Computed values

When the reaction O-H* + Cu(dmap)2 → O-Cu(dmap)* + Hdmap (Cu(dmap)2 = bis(1-dimethylamino-2-propoxo)copper) on amorphous SiO2 with 4.1 OH/nm² (1.45 nm² surface unit cell, gas-phase pressure of 10 Pa) is calculated with transition-state theory on HSE06-D3(BJ)//r2SCAN+rVV10 (remark: r2SCAN+rVV10 missed its lab check on sticking probabilities; no saddle was found; one patch of a glass that a learned potential made; the slab has a lower form), the log10 of the site-normalized net reaction rate in s⁻¹ at 150 °C, with competing channels neglected is 4.1, the log10 of the site-normalized net reaction rate in s⁻¹ at 250 °C, with competing channels neglected is 4.1, the log10 of the site-normalized net reaction rate in s⁻¹ at 350 °C, with competing channels neglected is 4.1 and the log10 of the site-normalized net reaction rate in s⁻¹ at 450 °C, with competing channels neglected is 4.1. When the reaction C8H18O3P* → C8H18O2P* + O* at a full inhibitor layer of octylphosphonic acid (bound by OctPO3H2 → PC8H18O3* + ½ H2; 5.4 per nm²) on clean W(110) (surface cell area 1.48 nm²) is calculated with transition-state theory on optB88-vdW//r2SCAN+rVV10 (remark: r2SCAN+rVV10 missed its lab check on layers' densities and losses; an unconfirmed saddle; faster ways of decomposing weren't searched; the product can fall back, so it assumes a further step that takes 1 s; the products may lie far above their lowest places; the saddle covers only part of the step; with estimated vibrations), the log10 of the site-normalized net reaction rate in s⁻¹ at 150 °C, with competing channels neglected is 1.2, the log10 of the site-normalized net reaction rate in s⁻¹ at 250 °C, with competing channels neglected is 1.7, the log10 of the site-normalized net reaction rate in s⁻¹ at 350 °C, with competing channels neglected is 1.4 and the log10 of the site-normalized net reaction rate in s⁻¹ at 450 °C, with competing channels neglected is 1.2. We ran transition-state theory on rev-vdW-DF2//r2SCAN+rVV10 on the reaction Mo(CO)6 → Mo(CO)5* + CO* on bare WC(0001), W termination (0.88 nm² surface unit cell, gas-phase pressure of 10 Pa) (remark: this method missed its lab check on sticking probabilities; a lower path may exist; with estimated vibrations) and found that its log10 of the site-normalized net reaction rate in s⁻¹ at 150 °C, with competing channels neglected is -39.5, its log10 of the site-normalized net reaction rate in s⁻¹ at 250 °C, with competing channels neglected is -29.3, its log10 of the site-normalized net reaction rate in s⁻¹ at 350 °C, with competing channels neglected is -22.4 and its log10 of the site-normalized net reaction rate in s⁻¹ at 450 °C, with competing channels neglected is -17.4. When the reaction O-H* + HfCp(NMe2)3 → O-Hf(C5H5)(NMe2)2* + HNMe2 (HfCp(NMe2)3 = (cyclopentadienyl)tris(dimethylamido)hafnium) at a full inhibitor layer of 1-octanethiol (bound by OctSH + OH* → C8H17S* + H2O; 4.2 per nm²) on amorphous HfO2 with 6.7 OH/nm² (1.19 nm² surface unit cell, gas-phase pressure of 10 Pa) is calculated with transition-state theory on HSE06-D3(BJ)//r2SCAN+rVV10 (remark: not checked against measurements; from a constrained structure, not a true saddle; one patch of a glass that a learned potential made; the final products' energy is unknown; with estimated vibrations), the log10 of the site-normalized net reaction rate in s⁻¹ at 150 °C, with competing channels neglected is -147.7, the log10 of the site-normalized net reaction rate in s⁻¹ at 250 °C, with competing channels neglected is -120.9 and the log10 of the site-normalized net reaction rate in s⁻¹ at 350 °C, with competing channels neglected is -102.6. We ran transition-state theory on r2SCAN+rVV10 on the reaction N-H* + Rh(acac)3 → N-Rh(acac)2* + Hacac (Rh(acac)3 = tris(acetylacetonato)rhodium) on non-crystalline Si3N4 with 4.3 surface NH2 and 4.3 surface NH per square nanometer (2.33 nm² surface unit cell, gas-phase pressure of 10 Pa) (remark: this method missed its lab check on sticking probabilities; a lower path may exist; its edge-sharing tetrahedra may be unusually reactive; one patch of a glass that a learned potential made; the slab has a lower form) and found that its log10 of the site-normalized net reaction rate in s⁻¹ at 150 °C, with competing channels neglected is -11.2, its log10 of the site-normalized net reaction rate in s⁻¹ at 250 °C, with competing channels neglected is -9.3, its log10 of the site-normalized net reaction rate in s⁻¹ at 350 °C, with competing channels neglected is -8.2 and its log10 of the site-normalized net reaction rate in s⁻¹ at 450 °C, with competing channels neglected is -7.5. We ran transition-state theory on rev-vdW-DF2//r2SCAN+rVV10 on the reaction Ru(dmbd)(CO)3 → Ru(dmbd)(CO)2* + CO (Ru(dmbd)(CO)3 = tricarbonyl(2,3-dimethylbutadiene)ruthenium) on Si(100)-(2×1), with one OH and one H on each dimer, and every OH on the same side of the row (1.18 nm² cell, gas at 10 Pa) (remark: this method missed its lab check on sticking probabilities; with estimated vibrations) and found that its log10 of the site-normalized net reaction rate in s⁻¹ at 150 °C, with competing channels neglected is -14.6, its log10 of the site-normalized net reaction rate in s⁻¹ at 250 °C, with competing channels neglected is -12.0, its log10 of the site-normalized net reaction rate in s⁻¹ at 350 °C, with competing channels neglected is -10.2 and its log10 of the site-normalized net reaction rate in s⁻¹ at 450 °C, with competing channels neglected is -8.9. When the reaction C3H8ClSi* + H2O → SiMe3Cl + OH* at a full inhibitor layer of chlorotrimethylsilane (bound by SiMe3Cl → SiC3H8Cl* + ½ H2; 2.5 per nm²) on clean Ru(0001) (1.57 nm² surface unit cell, gas-phase pressure of 10 Pa) is calculated with transition-state theory on optB88-vdW//r2SCAN+rVV10 (remark: r2SCAN+rVV10 missed its lab check on layers' densities and losses; a barrierless path may exist; a higher saddle may lie on the way; includes a rearrangement of the surface; other bonds change too; some of the layer's molecules broke further as it was packed; the loss may only thin the layer), the log10 of the site-normalized net reaction rate in s⁻¹ at 150 °C, with competing channels neglected is 1.2, the log10 of the site-normalized net reaction rate in s⁻¹ at 250 °C, with competing channels neglected is 1.1, the log10 of the site-normalized net reaction rate in s⁻¹ at 350 °C, with competing channels neglected is 1.1 and the log10 of the site-normalized net reaction rate in s⁻¹ at 450 °C, with competing channels neglected is 1.1. When the reaction N-H* + Ru(dmbd)(CO)3 → N-Ru(CO)3(dmbd·H)* (Ru(dmbd)(CO)3 = tricarbonyl(2,3-dimethylbutadiene)ruthenium) on a-Si2N2O with mixed termination (1.7 NH2 + 3.4 OH + 3.4 NH per nm²) (1.18 nm² surface unit cell, gas-phase pressure of 10 Pa) is calculated with transition-state theory on optB88-vdW//r2SCAN+rVV10 (remark: r2SCAN+rVV10 missed its lab check on sticking probabilities; a lower path may exist; its edge-sharing tetrahedra may be unusually reactive; one patch of a glass that a learned potential made; the product can fall back, so it assumes a further step that takes 1 s; the slab has a lower form; with estimated vibrations), the log10 of the site-normalized net reaction rate in s⁻¹ at 150 °C, with competing channels neglected is -20.4, the log10 of the site-normalized net reaction rate in s⁻¹ at 250 °C, with competing channels neglected is -19.3, the log10 of the site-normalized net reaction rate in s⁻¹ at 350 °C, with competing channels neglected is -18.5 and the log10 of the site-normalized net reaction rate in s⁻¹ at 450 °C, with competing channels neglected is -18.0. When the reaction MoF6 → MoF4* + F* + F* at a full inhibitor layer of aniline (bound by aniline → C6H6N* + ½ H2; 2.6 per nm²), less one molecule per cell, on clean Mo(110) (1.54 nm² surface unit cell, gas-phase pressure of 10 Pa) is calculated with transition-state theory on rev-vdW-DF2//r2SCAN+rVV10 (remark: not checked against measurements; from a constrained structure, not a true saddle; with estimated vibrations), the log10 of the site-normalized net reaction rate in s⁻¹ at 250 °C, with competing channels neglected is 4.2, the log10 of the site-normalized net reaction rate in s⁻¹ at 400 °C, with competing channels neglected is 4.1 and the log10 of the site-normalized net reaction rate in s⁻¹ at 550 °C, with competing channels neglected is 4.1. We ran transition-state theory on ωB97M-V//r2SCAN+rVV10 on the reaction Mo(NtBu)2(NMe2)* + H2 → MoH(NtBu)2* + HNMe2 on OH-terminated a-Ta2O5 (4.7 groups/nm²) following O–H* + Mo[NC(CH3)3]2[N(CH3)2]2(g) → O–Mo[NC(CH3)3]2[N(CH3)2]* + HN(CH3)2(g) (1.27 nm² surface unit cell, gas-phase pressure of 10 Pa) (remark: not checked against measurements; one patch of a glass that a learned potential made; the reference surface relaxed to a lower form; the slab has a lower form) and found that its log10 of the site-normalized net reaction rate in s⁻¹ at 150 °C, with competing channels neglected is -12.0, its log10 of the site-normalized net reaction rate in s⁻¹ at 250 °C, with competing channels neglected is -9.2, its log10 of the site-normalized net reaction rate in s⁻¹ at 350 °C, with competing channels neglected is -7.4 and its log10 of the site-normalized net reaction rate in s⁻¹ at 450 °C, with competing channels neglected is -6.0. When the reaction Hf(NEtMe)4 → Hf(NEtMe)3* + NEtMe* (Hf(NEtMe)4 = tetrakis(ethylmethylamido)hafnium) on clean TiC(100) (1.21 nm² surface unit cell, gas-phase pressure of 10 Pa) is calculated with transition-state theory on optB88-vdW//r2SCAN+rVV10 (remark: r2SCAN+rVV10 missed its lab check on sticking probabilities; a higher saddle may lie on the way; crowded by its periodic images; the product can fall back, so it assumes a further step that takes 1 s), the log10 of the site-normalized net reaction rate in s⁻¹ at 150 °C, with competing channels neglected is 0.3, the log10 of the site-normalized net reaction rate in s⁻¹ at 250 °C, with competing channels neglected is 0.7, the log10 of the site-normalized net reaction rate in s⁻¹ at 350 °C, with competing channels neglected is -1.1 and the log10 of the site-normalized net reaction rate in s⁻¹ at 450 °C, with competing channels neglected is -3.4. When the reaction MoO2Br* + H2 → MoHOBr(OH)* on disordered RuO2 layer on Ru(0001), with 3.8 OH per nm² (a model of ruthenium's native oxide), carrying the product of O-H* + MoO2Br2 → O-MoO2Br* + HBr (1.57 nm² surface unit cell, gas-phase pressure of 10 Pa) is calculated with transition-state theory on rev-vdW-DF2//r2SCAN+rVV10 (remark: not checked against measurements; its electronic state is in doubt; one patch of a glass that a learned potential made; the product can fall back, so it assumes a further step that takes 1 s; with estimated vibrations), the log10 of the site-normalized net reaction rate in s⁻¹ at 150 °C, with competing channels neglected is -15.9, the log10 of the site-normalized net reaction rate in s⁻¹ at 250 °C, with competing channels neglected is -15.1, the log10 of the site-normalized net reaction rate in s⁻¹ at 350 °C, with competing channels neglected is -14.6 and the log10 of the site-normalized net reaction rate in s⁻¹ at 450 °C, with competing channels neglected is -14.2. When the reaction O-H* + Ru(EtCp)2 → O-Ru(EtCp)* + EtCpH (Ru(EtCp)2 = bis(ethylcyclopentadienyl)ruthenium) at a full inhibitor layer of bis(dimethylamino)dimethylsilane (bound by SiMe2(NMe2)2 + H* → SiC4H12N* + C2H7N; 2.0 per nm²) on amorphous MoO3 with an OH density of 4.1 nm⁻², as a model of native Mo oxide (1.46 nm² surface unit cell, gas-phase pressure of 10 Pa) is calculated with transition-state theory on r2SCAN+rVV10 (remark: not checked against measurements; a higher saddle may lie on the way; a spectator ligand has slipped on or left its metal; a structure isn't fully relaxed; no saddle was found; one patch of a glass that a learned potential made; the products lie above the transition state; with estimated vibrations), the log10 of the site-normalized net reaction rate in s⁻¹ at 150 °C, with competing channels neglected is -21.7, the log10 of the site-normalized net reaction rate in s⁻¹ at 250 °C, with competing channels neglected is -17.7 and the log10 of the site-normalized net reaction rate in s⁻¹ at 350 °C, with competing channels neglected is -14.9. When the reaction Ru(dmpd)* + H2 → RuH(dmpd)* + H* (with that H on an atom that held the fragment) on amorphous WO3 with 4.1 OH per nm² (a model of tungsten's native oxide), carrying the product of O-H* + Ru(dmpd)2 → O-Ru(dmpd)* + Hdmpd (1.46 nm² surface unit cell, gas-phase pressure of 10 Pa) is calculated with transition-state theory on rev-vdW-DF2//r2SCAN+rVV10 (remark: not checked against measurements; an unconfirmed saddle; one patch of a glass that a learned potential made; the path was followed in a higher electronic state; the precursor's own reaction is doubtful; the product can fall back, so it assumes a further step that takes 1 s; with estimated vibrations), the log10 of the site-normalized net reaction rate in s⁻¹ at 150 °C, with competing channels neglected is -18.8, the log10 of the site-normalized net reaction rate in s⁻¹ at 250 °C, with competing channels neglected is -17.3, the log10 of the site-normalized net reaction rate in s⁻¹ at 350 °C, with competing channels neglected is -16.2 and the log10 of the site-normalized net reaction rate in s⁻¹ at 450 °C, with competing channels neglected is -15.4. When the reaction Si2Cl6 → Si(SiCl3)Cl2* + Cl* at a full inhibitor layer of butanethiol (bound by BuSH → C4H9S* + ½ H2; 5.6 per nm²), less one molecule per cell, on clean TiN(100) (1.78 nm² surface unit cell, gas-phase pressure of 10 Pa) is calculated with transition-state theory on optB88-vdW//r2SCAN+rVV10 (remark: not checked against measurements; a product has no bond to the surface, and might desorb; from a constrained structure, not a true saddle; includes a rearrangement of the surface; other bonds change too; the inhibitors move aside, over an unknown barrier; the product can fall back, so it assumes a further step that takes 1 s; the reference layer relaxed to a lower form; the top may be a constrained point on the way into the layer; with estimated vibrations), the log10 of the site-normalized net reaction rate in s⁻¹ at 250 °C, with competing channels neglected is -12.6, the log10 of the site-normalized net reaction rate in s⁻¹ at 400 °C, with competing channels neglected is -12.9 and the log10 of the site-normalized net reaction rate in s⁻¹ at 550 °C, with competing channels neglected is -13.1. We ran transition-state theory on r2SCAN+rVV10 on the reaction Ru(PhEt)(Et-chd) → C16H21Ru* + H* (by C-H scission, with further changes of bonds; Ru(PhEt)(Et-chd) = (1-ethyl-1,4-cyclohexadiene)(ethylbenzene)ruthenium) on bare C54-TiSi2(001) (1.57 nm² cell, gas at 10 Pa) (remark: this method missed its lab check on sticking probabilities; a lower path may exist; assumes that the H is carried off; crowded by its periodic images; other bonds change too; the adsorbed molecule has a nearly broken bond; the slab has a lower form) and found that its log10 of the site-normalized net reaction rate in s⁻¹ at 150 °C, with competing channels neglected is 4.0, its log10 of the site-normalized net reaction rate in s⁻¹ at 250 °C, with competing channels neglected is 4.1, its log10 of the site-normalized net reaction rate in s⁻¹ at 350 °C, with competing channels neglected is 4.1 and its log10 of the site-normalized net reaction rate in s⁻¹ at 450 °C, with competing channels neglected is 4.0. When the reaction C4H9O3P* + H* + H2O → BuPO3H2 + OH* at a full inhibitor layer of butylphosphonic acid (bound by BuPO3H2 → PC4H10O3* + H*; 2.8 per nm²) on model of the native oxide film on cobalt, wurtzite CoO(0001) with bridging OH at a surface density of 5.7 nm⁻² (1.40 nm² surface unit cell, gas-phase pressure of 10 Pa) is calculated with transition-state theory on r2SCAN+rVV10 (remark: this method missed its lab check on layers' densities and losses; a higher saddle may lie on the way; an unconfirmed saddle; includes a rearrangement of the surface; other bonds change too; the loss may only thin the layer; with estimated vibrations), the log10 of the site-normalized net reaction rate in s⁻¹ at 150 °C, with competing channels neglected is -14.5, the log10 of the site-normalized net reaction rate in s⁻¹ at 250 °C, with competing channels neglected is -10.0, the log10 of the site-normalized net reaction rate in s⁻¹ at 350 °C, with competing channels neglected is -6.9 and the log10 of the site-normalized net reaction rate in s⁻¹ at 450 °C, with competing channels neglected is -4.7. When the reaction RuCp2 → Ru(C5H5)* + C5H5* (RuCp2 = bis(cyclopentadienyl)ruthenium) on clean Ir(111) (1.02 nm² surface unit cell, gas-phase pressure of 10 Pa) is calculated with transition-state theory on optB88-vdW//r2SCAN+rVV10 (remark: r2SCAN+rVV10 missed its lab check on sticking probabilities; crowded by its periodic images; from a constrained structure, not a true saddle; the adsorbed molecule has a nearly broken bond; with estimated vibrations), the log10 of the site-normalized net reaction rate in s⁻¹ at 150 °C, with competing channels neglected is -3.8, the log10 of the site-normalized net reaction rate in s⁻¹ at 250 °C, with competing channels neglected is -0.6, the log10 of the site-normalized net reaction rate in s⁻¹ at 350 °C, with competing channels neglected is 1.6 and the log10 of the site-normalized net reaction rate in s⁻¹ at 450 °C, with competing channels neglected is 2.7. We ran transition-state theory on ωB97M-V//r2SCAN+rVV10 on the reaction MoOCl4 → MoOCl3* + Cl* on amorphous InGaZnO4 with 6.9 OH/nm² (1.16 nm² surface unit cell, gas-phase pressure of 10 Pa) (remark: r2SCAN+rVV10 missed its lab check on sticking probabilities; a higher saddle may lie on the way; includes a rearrangement of the surface; one patch of a glass that a learned potential made; other bonds change too; the adsorbed molecule has a nearly broken bond; the product can fall back, so it assumes a further step that takes 1 s; the product may have a lower form; the slab has a lower form) and found that its log10 of the site-normalized net reaction rate in s⁻¹ at 150 °C, with competing channels neglected is -3.9, its log10 of the site-normalized net reaction rate in s⁻¹ at 250 °C, with competing channels neglected is -3.3, its log10 of the site-normalized net reaction rate in s⁻¹ at 350 °C, with competing channels neglected is -2.8 and its log10 of the site-normalized net reaction rate in s⁻¹ at 450 °C, with competing channels neglected is -2.4. When the reaction [C6H5N]H* + Ru(EtCp)(NC4H4) → [C6H5N]Ru(NC4H4)* + EtCpH (Ru(EtCp)(NC4H4) = (ethylcyclopentadienyl)(pyrrolyl)ruthenium) at a full inhibitor layer of aniline (bound by aniline → C6H6N* + ½ H2; 5.4 per nm²), less one molecule per cell, on clean Cu(111) (1.48 nm² surface unit cell, gas-phase pressure of 10 Pa) is calculated with transition-state theory on r2SCAN+rVV10 (remark: not checked against measurements; a lower path may exist; from a constrained structure, not a true saddle; the final products' energy is unknown; with estimated vibrations), the log10 of the site-normalized net reaction rate in s⁻¹ at 150 °C, with competing channels neglected is -63.8, the log10 of the site-normalized net reaction rate in s⁻¹ at 250 °C, with competing channels neglected is -51.7 and the log10 of the site-normalized net reaction rate in s⁻¹ at 350 °C, with competing channels neglected is -43.5. We ran transition-state theory on rev-vdW-DF2//r2SCAN+rVV10 on the reaction Ge-H* + AsH3 → Ge-AsH2* + H2 on Ge(100)-(2×1), with one H on each dimer atom (1.28 nm² cell, gas at 10 Pa) (remark: this method missed its lab check on sticking probabilities; a lower path may exist) and found that its log10 of the site-normalized net reaction rate in s⁻¹ at 150 °C, with competing channels neglected is -15.3, its log10 of the site-normalized net reaction rate in s⁻¹ at 250 °C, with competing channels neglected is -12.0, its log10 of the site-normalized net reaction rate in s⁻¹ at 350 °C, with competing channels neglected is -9.7 and its log10 of the site-normalized net reaction rate in s⁻¹ at 450 °C, with competing channels neglected is -8.1. We ran transition-state theory on HSE06-D3(BJ)//r2SCAN+rVV10 on the reaction [C2H3O2]* + Mo(PhEt)2 → [C2H3O2]Mo(PhEt)* + PhEt (Mo(PhEt)2 = bis(ethylbenzene)molybdenum) at a full inhibitor layer of acetic acid (bound by AcOH + OH* → C2H3O2* + H2O; 5.4 per nm²), less one molecule per cell, on amorphous Al2O3 with 7.2 OH per nm² (1.11 nm² cell, gas at 10 Pa) (remark: not checked against measurements; a higher saddle may lie on the way; an unconfirmed saddle; one patch of a glass that a learned potential made; the reference layer relaxed to a lower form; the slab has a lower form; with estimated vibrations) and found that its log10 of the site-normalized net reaction rate in s⁻¹ at 150 °C, with competing channels neglected is -13.2. We ran transition-state theory on HSE06-D3(BJ)//r2SCAN+rVV10 on the reaction Ge-H* + SiCl4 → Ge-Cl* + SiHCl3 on H/Si0.5Ge0.5(100)-(2×1) (two H per dimer, one on each atom) (1.22 nm² surface unit cell, gas-phase pressure of 10 Pa) (remark: r2SCAN+rVV10 missed its lab check on sticking probabilities; one random arrangement of the alloy) and found that its log10 of the site-normalized net reaction rate in s⁻¹ at 150 °C, with competing channels neglected is -12.3, its log10 of the site-normalized net reaction rate in s⁻¹ at 250 °C, with competing channels neglected is -9.9, its log10 of the site-normalized net reaction rate in s⁻¹ at 350 °C, with competing channels neglected is -8.2 and its log10 of the site-normalized net reaction rate in s⁻¹ at 450 °C, with competing channels neglected is -7.0. We ran transition-state theory on HSE06-D3(BJ)//r2SCAN+rVV10 on the reaction O-H* + Zr(NMe2)4 → O-Zr(NMe2)3* + HNMe2 (Zr(NMe2)4 = tetrakis(dimethylamido)zirconium) at a full inhibitor layer of aniline (bound by aniline + OH* → C6H6N* + H2O; 2.3 per nm²), less one molecule per cell, on hydroxylated ZrO2(-111) in the monoclinic phase, with 4.5 bridging OH/nm² (1.33 nm² surface unit cell, gas-phase pressure of 10 Pa) (remark: not checked against measurements; other bonds change too; with estimated vibrations) and found that its log10 of the site-normalized net reaction rate in s⁻¹ at 150 °C, with competing channels neglected is 4.2, its log10 of the site-normalized net reaction rate in s⁻¹ at 250 °C, with competing channels neglected is 4.1 and its log10 of the site-normalized net reaction rate in s⁻¹ at 350 °C, with competing channels neglected is 4.1.